Calculated properties

| Compound | System | Functional | Remark | Result |
|---|---|---|---|---|
| amorphous Si3N4 with 4.3 NH2 and 4.3 NH per nm² | reaction N-H* + CCTBA → N-Co2(CO)6(C6H10·H)* (with further changes of bonds; CCTBA = dicobalt hexacarbonyl tert-butylacetylene), 1.16 nm² cell | r2SCAN+rVV10 | this method missed its lab check on barriers; a higher saddle may lie on the way; a lower path may exist; a lower, reacted state exists; its edge-sharing tetrahedra may be unusually reactive; one patch of a glass that a learned potential made; the slab has a lower form | reaction barrier from the adsorbed state 2.37 eV |
| amorphous HfO₂ with 6.7 OH/nm² | reaction O-H* + Y(MeCp)3 → O-Y(MeCp)2* + MeCpH (Y(MeCp)3 = tris(methylcyclopentadienyl)yttrium), A = 1.19 nm² per cell | ωB97M-V//r2SCAN+rVV10 | r2SCAN+rVV10 missed its lab check on barriers; a lower path may exist; crowded by its periodic images; one patch of a glass that a learned potential made | reaction barrier from the adsorbed state 0.94 eV |
| model native oxide of W: a-WO₃, 4.1 OH nm⁻² | reaction Mo(MeCp)(CO)2(NO) → Mo(CO)2(NO)* + MeCp* (Mo(MeCp)(CO)2(NO) = dicarbonyl(methylcyclopentadienyl)(nitrosyl)molybdenum), A = 1.46 nm² per cell | HSE06-D3(BJ)//r2SCAN+rVV10 | r2SCAN+rVV10 missed its lab check on barriers; from a constrained structure, not a true saddle; one patch of a glass that a learned potential made | reaction barrier from the adsorbed state 1.27 eV; apparent barrier (transition state vs. separated reactants) 0.51 eV |
| clean Cu(111) | reaction Si(NCO)4 → Si(NCO)3* + NCO*, A = 0.88 nm² per cell | rev-vdW-DF2//r2SCAN+rVV10 | r2SCAN+rVV10 missed its lab check on barriers; a higher saddle may lie on the way; an unconfirmed saddle | reaction barrier from the adsorbed state 1.13 eV; apparent barrier (transition state vs. separated reactants) 0.59 eV |
| w-CoO(0001) with a bridging OH density of 5.7 × 10¹⁴ cm⁻² (Co native oxide model) | reaction C6H11O* + H2 → C6H12O + H* at a full inhibitor layer of 3-hexyne (bound by hexyne + H* → C6H11*; 2.8 per nm²), A = 1.40 nm² per cell | rev-vdW-DF2//r2SCAN+rVV10 | r2SCAN+rVV10 missed its lab check on layers' densities and losses; this method nearly closes the oxide's gap | reaction barrier from the adsorbed state 0.98 eV; apparent barrier (transition state vs. separated reactants) 0.92 eV; ΔE_rxn (separated reactants → adsorbed products) 0.86 eV; overall reaction energy, separated reactants to separated products 1.50 eV; overall energy change from isolated reactants to isolated products (with annealing of the surface) 1.08 eV; energy of desorption of the volatile product 0.64 eV |
| clean Ru(0001) | reaction C2H5S* → C2H4 + SH* at a full inhibitor layer of diethyl disulfide (bound by Et2S2 → 2 C2H5S*; 2.5 per nm²), A = 1.57 nm² per cell | rev-vdW-DF2//r2SCAN+rVV10 | r2SCAN+rVV10 missed its lab check on layers' densities and losses; a higher saddle may lie on the way; the saddle may be that of another motion | energy barrier to reaction 1.50 eV |
| unpassivated (010)-oriented NiSi (Pnma axes, with b the smallest lattice constant) | reaction Mo(CO)6 → Mo(CO)5* + CO*, A = 1.13 nm² per cell | optB88-vdW//r2SCAN+rVV10 | r2SCAN+rVV10 missed its lab check on barriers; a lower path may exist; the slab has a lower form | reaction barrier from the adsorbed state 0.83 eV; apparent barrier (transition state vs. separated reactants) -0.20 eV |
| bare TiN(100) | reaction [C6H5O3P]H* + Ru(EtCp)2 → [C6H5O3P]Ru(EtCp)* + EtCpH (Ru(EtCp)2 = bis(ethylcyclopentadienyl)ruthenium) at a full inhibitor layer of phenylphosphonic acid (bound by PhPO3H2 → PC6H6O3* + ½ H2; 4.5 per nm²), 1.78 nm² cell | optB88-vdW//r2SCAN+rVV10 | not checked against measurements; from a constrained structure, not a true saddle; its electronic state is in doubt | reaction barrier from the adsorbed state 7.28 eV |
| hydroxylated m-ZrO₂(1̄11) with 4.5 bridging OH/nm² | reaction MoO2(acac)2 → MoO2(acac)* + acac* (MoO2(acac)2 = bis(acetylacetonato)dioxomolybdenum), A = 1.33 nm² per cell | ωB97M-V//r2SCAN+rVV10 | r2SCAN+rVV10 missed its lab check on barriers; a lower path may exist; includes a rearrangement of the surface; the saddle may be that of another motion | reaction barrier from the adsorbed state 0.95 eV |
| bare cubic TaN(100), distorted | reaction MoO2(acac)2 → C10H13MoO6* + H* (by C-H scission, with the H going to the surface's N; MoO2(acac)2 = bis(acetylacetonato)dioxomolybdenum), A = 1.54 nm² per cell | RPBE//r2SCAN+rVV10 | r2SCAN+rVV10 missed its lab check on barriers; a structure isn't fully relaxed; crowded by its periodic images; its electronic state is in doubt; other bonds change too; the adsorbed molecule has a nearly broken bond; the ideal slab's distortion is peculiar to this cell | reaction barrier from the adsorbed state 1.23 eV |
| clean Mo(110) | reaction CoCp2 → Co(C5H5)* + C5H5* (CoCp2 = bis(cyclopentadienyl)cobalt), A = 1.12 nm² per cell | RPBE//r2SCAN+rVV10 | r2SCAN+rVV10 missed its lab check on barriers; crowded by its periodic images; from a constrained structure, not a true saddle; the adsorbed molecule has a nearly broken bond | reaction barrier from the adsorbed state 0.79 eV |
| amorphous MoO3 with 4.1 OH per nm² (a model of molybdenum's native oxide), carrying the product of O-H* + Ru(EtCp)2 → O-Ru(EtCp)* + EtCpH | reaction Ru(EtCp)* + H2 → RuH(EtCp)* + H* (with that H on an atom that held the fragment), A = 1.46 nm² per cell | optB88-vdW//r2SCAN+rVV10 | not checked against measurements; from a constrained structure, not a true saddle; one patch of a glass that a learned potential made; the reference surface relaxed to a lower form | reaction barrier from the adsorbed state 0.81 eV; apparent barrier (transition state vs. separated reactants) 0.67 eV |
| bare W(110) | reaction C11H26NSi* → C8H17* + C3H9NSi* at a full inhibitor layer of (dimethylamino)dimethyl(octyl)silane (bound by SiMe2(nOct)(NMe2) → SiC11H26N* + CH3*; 1.3 per nm²), 1.48 nm² cell | RPBE//r2SCAN+rVV10 | r2SCAN+rVV10 missed its lab check on layers' densities and losses; an unconfirmed saddle; the saddle may be that of another motion | energy barrier to reaction 0.47 eV |
| AlN(0001), with NH2 on three in four of the top Al atoms and NH3 on the rest, carrying the product of N-H* + Mo(NMe2)4 → N-Mo(NMe2)3* + HNMe2 | reaction Mo(NMe2)3* + H2 → MoH(NMe2)2* + HNMe2, 1.00 nm² cell | rev-vdW-DF2//r2SCAN+rVV10 | not checked against measurements; its electronic state is in doubt; the polar slab has an unscreened field; the precursor's own reaction is doubtful; the reference surface relaxed to a lower form | reaction barrier from the adsorbed state 1.22 eV; apparent barrier (transition state vs. separated reactants) 1.12 eV; overall reaction energy, separated reactants to separated products 0.09 eV |
| methylated amorphous SiO₂ with 2.8 Si-CH₃/nm² and 1.4 OH/nm² (model of SiOCH) | reaction O-H* + Ir(MeCp)(chd) → O-Ir(chd)* + MeCpH (Ir(MeCp)(chd) = (1,3-cyclohexadiene)(methylcyclopentadienyl)iridium), A = 1.45 nm² per cell | ωB97M-V//r2SCAN+rVV10 | r2SCAN+rVV10 missed its lab check on barriers; one patch of a glass that a learned potential made; the slab may have a lower form | reaction barrier from the adsorbed state 1.90 eV; apparent barrier (transition state vs. separated reactants) 1.01 eV |
| bare β-Mo2N(001) | reaction MoO2Cl2 → MoO2Cl* + Cl*, A = 1.44 nm² per cell | rev-vdW-DF2//r2SCAN+rVV10 | r2SCAN+rVV10 missed its lab check on barriers; its electronic state is in doubt; r2SCAN+rVV10's magnetism here may be an artefact; the slab has a lower form | reaction barrier from the adsorbed state 0.39 eV; apparent barrier (transition state vs. separated reactants) -4.75 eV |
| hydrogen-passivated Si₀.₅Ge₀.₅(100)-(2×1) surface with a single H on every dimer atom | reaction Si3H8 → SiH(SiH3)2* + H* (opening one of the surface's Si-Ge bonds), A = 1.22 nm² per cell | optB88-vdW//r2SCAN+rVV10 | r2SCAN+rVV10 missed its lab check on barriers; one random arrangement of the alloy | reaction barrier from the adsorbed state 1.88 eV; apparent barrier (transition state vs. separated reactants) 1.29 eV |
| clean Ta(110) | reaction Hf(NMe2)4 → C8H23HfN4* + H* (by C-H scission; Hf(NMe2)4 = tetrakis(dimethylamido)hafnium), A = 1.23 nm² per cell | optB88-vdW//r2SCAN+rVV10 | r2SCAN+rVV10 missed its lab check on barriers | reaction barrier from the adsorbed state 0.48 eV; apparent barrier (transition state vs. separated reactants) -2.43 eV |
| product state of O-H* + MoCp2H2 → O-MoH(C₅H₅)₂* + H₂ on a-Ta₂O₅ at 4.7 OH nm⁻² | reaction MoH(C5H5)2* + H2 → MoH2(C5H5)2* + H* (with that H on an atom that held the fragment, and then MoC10H12 leaves to the gas), A = 1.27 nm² per cell | r2SCAN+rVV10 | not checked against measurements; a lower path may exist; one patch of a glass that a learned potential made; the precursor's own reaction is doubtful; the slab has a lower form | reaction barrier from the adsorbed state 1.17 eV; apparent barrier (transition state vs. separated reactants) 1.10 eV |
| clean Co(0001) | reaction C2H3O2* + H2O → AcOH + OH* at a full inhibitor layer of acetic acid (bound by AcOH → C2H3O2* + ½ H2; 6.8 per nm²), A = 1.47 nm² per cell | r2SCAN+rVV10 | this method missed its lab check on layers' densities and losses; from a constrained structure, not a true saddle | reaction barrier from the adsorbed state 0.63 eV; apparent barrier (transition state vs. separated reactants) -0.02 eV |
| OH-passivated 4H-SiC(0001) (one Si–OH bond per topmost Si) | reaction O-H* + Hf(NEtMe)4 → O-Hf(NEtMe)3* + HNEtMe (Hf(NEtMe)4 = tetrakis(ethylmethylamido)hafnium), A = 1.80 nm² per cell | optB88-vdW//r2SCAN+rVV10 | r2SCAN+rVV10 missed its lab check on barriers; on the hexagonally stacked one of this polytype's two terraces | reaction barrier from the adsorbed state 0.13 eV; apparent barrier (transition state vs. separated reactants) -0.92 eV |
| Si(100)-(2×1), with one H on each dimer atom, carrying the product of Si-H* + Ru(C6H6)(chd) → Si-Ru(C6H6)(chd·H)* | reaction Ru(C6H6)(chd·H)* + H2 → Ru(chd·H)(H2)* + C6H6 (with the co-reactant's H-H bond parted), A = 1.18 nm² per cell | rev-vdW-DF2//r2SCAN+rVV10 | not checked against measurements; a higher saddle may lie on the way; a lower path may exist | reaction barrier from the adsorbed state 0.96 eV; apparent barrier (transition state vs. separated reactants) 0.88 eV |
| bare Pt(111) | reaction C5H7O2* + H2 → Hacac + H* at a full inhibitor layer of acetylacetone (enol) (bound by Hacac → C5H7O2* + ½ H2; 2.4 per nm²), 1.67 nm² cell | rev-vdW-DF2//r2SCAN+rVV10 | r2SCAN+rVV10 missed its lab check on layers' densities and losses; the saddle may be that of another motion | reaction barrier from the adsorbed state 0.38 eV; apparent barrier (transition state vs. separated reactants) 0.31 eV; max ΔE‡ from a minimum on the path 0.91 eV |
| bare C54-TiSi₂(001) slab | reaction Ru(C6H6)(chd) → C12H13Ru* + H* (by C-H scission; Ru(C6H6)(chd) = (benzene)(1,3-cyclohexadiene)ruthenium), A = 1.57 nm² per cell | RPBE//r2SCAN+rVV10 | r2SCAN+rVV10 missed its lab check on barriers; a higher saddle may lie on the way; the adsorbed molecule has a nearly broken bond; the slab has a lower form | reaction barrier from the adsorbed state 0.32 eV |